GaInGe2O7 (space group #74) by r2SCAN+D3(BJ) (remark: doubtful: the cell and its end members may not have kept one structure) → In2Ge2O7–Ga2Ge2O7 mixing energy (Fd-3m endmembers as reference) -5.903 meV per atom